GdLiO2 in R-3m by hybrid DFT (HSE06) => ΔHf -2.83 eV atom⁻¹
SrCaAuSb in F-43m, +1.5% [100] uniaxial strain, lateral dimensions fixed by DFT (PBEsol) => total energy per atom referenced to zero strain 1.437 meV/atom, uniaxial stress σ (positive in tension) 1.107 GPa